We ran LAK on r2SCAN geometries on ZnO (space group P63mc) doped with 1.2×10²¹ cm⁻³ Mn (2.78% of the Zn sublattice) (periodic neutral impurities, r2SCAN lattice of the undoped host, spin-orbit coupling neglected) (remark: not checked against measurements) and found that its calculated mean energy of the second-lowest majority-spin impurity band in the gap (above the valence band edge) is 0.86 eV, its calculated bottom of the second-lowest majority-spin impurity band in the gap (above the valence band edge) is 0.77 eV, its calculated top of the second-lowest majority-spin impurity band in the gap (above the valence band edge) is 0.95 eV, its filling of the second-lowest majority-spin impurity band in the gap is 100 %, its share on Mn of the second-lowest majority-spin impurity band in the gap is 67 % and its share on Mn's neighbors of the second-lowest majority-spin impurity band in the gap is 22 %.
We ran LAK on r2SCAN geometries on ZnO (P63mc) with Mn on 6.25% of the Zn sites (2.6×10²¹ cm⁻³) (periodic array of neutral dopants, at the undoped r2SCAN lattice, no spin-orbit coupling) (remark: not checked against measurements; the valence band edge is ill-defined) and found that its calculated mean energy of the second-lowest majority-spin impurity band in the gap (above the valence band edge) is 0.87 eV, its calculated bottom of the second-lowest majority-spin impurity band in the gap (above the valence band edge) is 0.58 eV, its calculated top of the second-lowest majority-spin impurity band in the gap (above the valence band edge) is 1.12 eV, its filling of the second-lowest majority-spin impurity band in the gap is 100 %, its share on Mn of the second-lowest majority-spin impurity band in the gap is 68 % and its share on Mn's neighbors of the second-lowest majority-spin impurity band in the gap is 23 %.
We ran LAK on r2SCAN geometries on InAlP<sub>2</sub> (P-4m2) at a substitutional C doping level of 1.4×10²¹/cm³ (12.5% of In positions) (ordered alloy, neutral dopant supercell, cell not relaxed after doping (undoped r2SCAN lattice), m site, no spin-orbit) (remark: not checked against measurements; another form is close in energy, and other methods may prefer it) and found that its calculated mean energy of the second-lowest majority-spin impurity band in the gap (above the valence band edge) is 2.01 eV, its calculated bottom of the second-lowest majority-spin impurity band in the gap (above the valence band edge) is 1.60 eV, its calculated top of the second-lowest majority-spin impurity band in the gap (above the valence band edge) is 2.24 eV, its filling of the second-lowest majority-spin impurity band in the gap is 0.0 %, its share on C of the second-lowest majority-spin impurity band in the gap is 13 % and its share on C's neighbors of the second-lowest majority-spin impurity band in the gap is 31 %.
We ran TASK on r2SCAN geometries on Zn<sub>2</sub>SnO<sub>4</sub> (P<sub>4122</sub>) with 25% Mo substitution for Sn (3.1×10²¹ cm⁻³) (periodic neutral impurities, r2SCAN lattice of the undoped host, spin-orbit coupling neglected) (remark: not checked against measurements) and found that its calculated mean energy of the second-lowest majority-spin impurity band in the gap (above the valence band edge) is 2.79 eV, its calculated bottom of the second-lowest majority-spin impurity band in the gap (above the valence band edge) is 2.60 eV, its calculated top of the second-lowest majority-spin impurity band in the gap (above the valence band edge) is 2.98 eV, its filling of the second-lowest majority-spin impurity band in the gap is 0.0 %, its share on Mo of the second-lowest majority-spin impurity band in the gap is 76 % and its share on Mo's neighbors of the second-lowest majority-spin impurity band in the gap is 18 %.
When V-substituted InGaZnO<sub>4</sub> (R3m, 11.1% of the In sublattice, 1.4×10²¹ cm⁻³) (layered Ga/Zn ordering, periodically repeated neutral impurities of C<sub>s</sub> symmetry, r2SCAN lattice of the pure host crystal, spin-orbit coupling not included) is calculated with TASK on r2SCAN geometries (remark: not checked against measurements; another form is close in energy, and other methods may prefer it; the relaxation didn't fully converge), the calculated mean energy of the second-lowest majority-spin impurity band in the gap (above the valence band edge) is 2.62 eV, the calculated bottom of the second-lowest majority-spin impurity band in the gap (above the valence band edge) is 2.61 eV, the calculated top of the second-lowest majority-spin impurity band in the gap (above the valence band edge) is 2.63 eV, the filling of the second-lowest majority-spin impurity band in the gap is 0.0 %, the share on V of the second-lowest majority-spin impurity band in the gap is 90 % and the share on V's neighbors of the second-lowest majority-spin impurity band in the gap is 5 %.
We ran HSE06 on r2SCAN geometries on AlN (space group P63mc) doped with 1.3×10²¹ cm⁻³ C (2.78% of the Al sublattice) (periodic charge-neutral dopants, lattice of the undoped crystal from r2SCAN, site point group m, no spin-orbit coupling) (remark: not checked against measurements) and found that its calculated mean energy of the second-lowest majority-spin impurity band in the gap (above the valence band edge) is 2.80 eV, its calculated bottom of the second-lowest majority-spin impurity band in the gap (above the valence band edge) is 2.71 eV, its calculated top of the second-lowest majority-spin impurity band in the gap (above the valence band edge) is 2.86 eV, its filling of the second-lowest majority-spin impurity band in the gap is 100 %, its share on C of the second-lowest majority-spin impurity band in the gap is 50 % and its share on C's neighbors of the second-lowest majority-spin impurity band in the gap is 24 %.
When InGaZnO<sub>4</sub> (R3m) containing 1.4×10²¹ cm⁻³ of Re_Zn defects (11.1% of Zn sites) (crystal with Ga layers and Zn layers kept apart, neutral dopants (q = 0) in a periodic array, cell vectors fixed at the undoped r2SCAN lattice, site symmetry 1, no spin-orbit interaction) is calculated with HSE06 on r2SCAN geometries (remark: not checked against measurements; another form is close in energy, and other methods may prefer it), the calculated mean energy of the second-lowest majority-spin impurity band in the gap (above the valence band edge) is 1.51 eV, the calculated bottom of the second-lowest majority-spin impurity band in the gap (above the valence band edge) is 1.49 eV, the calculated top of the second-lowest majority-spin impurity band in the gap (above the valence band edge) is 1.52 eV, the filling of the second-lowest majority-spin impurity band in the gap is 100 %, the share on Re of the second-lowest majority-spin impurity band in the gap is 67 % and the share on Re's neighbors of the second-lowest majority-spin impurity band in the gap is 21 %.
We ran TASK on r2SCAN geometries on AlN (space group P63mc) doped with 1.3×10²¹ cm⁻³ Te (2.78% of the N sublattice) (periodic charge-neutral dopants, lattice of the undoped crystal from r2SCAN, site point group m, no spin-orbit coupling) (remark: not checked against measurements; the valence band edge is ill-defined) and found that its calculated mean energy of the second-lowest majority-spin impurity band in the gap (above the valence band edge) is 4.07 eV, its calculated bottom of the second-lowest majority-spin impurity band in the gap (above the valence band edge) is 3.94 eV, its calculated top of the second-lowest majority-spin impurity band in the gap (above the valence band edge) is 4.14 eV, its filling of the second-lowest majority-spin impurity band in the gap is 100 %, its share on Te of the second-lowest majority-spin impurity band in the gap is 0.0 % and its share on Te's neighbors of the second-lowest majority-spin impurity band in the gap is 24 %.
When HfS2 (P-3m1) with V on 4.17% of the Hf sites (6.2×10²⁰ cm⁻³) (bulk layered crystal, periodic array of neutral dopants, at the undoped r2SCAN+rVV10 lattice, no spin-orbit coupling) is calculated with LAK on r2SCAN+rVV10 geometries (remark: not checked against measurements), the calculated mean energy of the second-lowest majority-spin impurity band in the gap (above the valence band edge) is 0.82 eV, the calculated bottom of the second-lowest majority-spin impurity band in the gap (above the valence band edge) is 0.78 eV, the calculated top of the second-lowest majority-spin impurity band in the gap (above the valence band edge) is 0.83 eV, the filling of the second-lowest majority-spin impurity band in the gap is 0.0 %, the share on V of the second-lowest majority-spin impurity band in the gap is 80 % and the share on V's neighbors of the second-lowest majority-spin impurity band in the gap is 9 %.